Simulation summary

When TaC (Fm-3m) is measured, the bulk modulus is 330 GPa.
Q: What does PET-MAD-S 1.6 (machine-learned potential) give for tantalum(IV) carbide [F-43m]?
A: The compression modulus is 225 GPa.

Q: What does DFT (PBEsol) give for Be2ZnCdO4 [Pm]?
A: The compression modulus is 151 GPa.

In experiments on BN (4-coordinate), the bulk modulus is 369 GPa.
Task: estimate the r2SCAN+rVV10 result for boron nitride [P-6m2].
Answer: compression modulus 149 GPa

Task: estimate the PET-MAD-S 1.6 (machine-learned potential) result for AlInGaPSb2 [C2221].
Answer: compression modulus 54 GPa

Q: What does PET-OMat-S (machine-learned potential) give for CoOs5 [R32]?
A: The compression modulus is 346 GPa.

Q: What does DFT (PBEsol) give for Ti8CN3 [Cmmm]?
A: The compression modulus is 213 GPa.

Task: estimate the PET-MAD-S 1.6 (machine-learned potential) result for Ga2AlP2As [Cm].
Answer: compression modulus 74 GPa

Q: What does DFT (PBE) give for Sn7Ge3Si2 [P3m1]?
A: The compression modulus is 45 GPa.

Experimentally, Au (Fm-3m) has a bulk modulus of 173 GPa (fcc).
Task: estimate the PW91 result for fcc gold.
Answer: compression modulus 133 GPa

Q: What does MACE-MPA-0 (machine-learned potential) give for Sc3AlIn2N6 [C2/m]?
A: The compression modulus is 193 GPa.

Q: What does DFT (PBE) give for Sc2TaNbN4 [P-6m2]?
A: The compression modulus is 268 GPa.

Q: What does SevenNet-0 (machine-learned potential) give for TiNbN2 [P-6m2]?
A: The compression modulus is 320 GPa.

Q: What does rVV10 give for MoSeTe [Pmn21]?
A: The compression modulus is 41 GPa.

Task: estimate the DFT (PBEsol) result for In2AlAs2Sb [P3m1].
Answer: compression modulus 54 GPa

Q: What does DFT (r2SCAN) give for ScGaO3 [R32]?
A: The compression modulus is 209 GPa.

When Mg2SiO4 (Fd-3m) is measured, the bulk modulus is 185 GPa (ringwoodite).
Task: estimate the DFT (PBEsol) result for γ-dimagnesium silicate.
Answer: compression modulus 185 GPa

In the lab, AlP (F-43m) shows a bulk modulus of 95 GPa.
Q: What does DFT (PBEsol) give for zinc-blende AlP [F-43m]?
A: The compression modulus is 87 GPa.

Q: What does DFT (PBE) give for SnSi2Ge3 [I-4m2]?
A: The compression modulus is 63 GPa.

Task: estimate the DFT (r2SCAN) result for ordered AlSb0.5As0.5 [P-4m2].
Answer: compression modulus 65 GPa

Task: estimate the PET-OMat-S (machine-learned potential) result for ordered PtIn1.5Al0.5 [Cmmm].
Answer: compression modulus 91 GPa

Task: estimate the DFT (r2SCAN) result for Cd4SO3 [Pm-3m].
Answer: compression modulus 121 GPa

Q: What does DFT (PBEsol) give for In3PSb2 [Imm2]?
A: The compression modulus is 49 GPa.

Q: What does PBE+D3(BJ) give for LaBiO2I2 [P4mm]?
A: The compression modulus is 33 GPa.

Q: What does PET-OMat-S (machine-learned potential) give for LaSn2Pb [P4/mmm]?
A: The compression modulus is 51 GPa.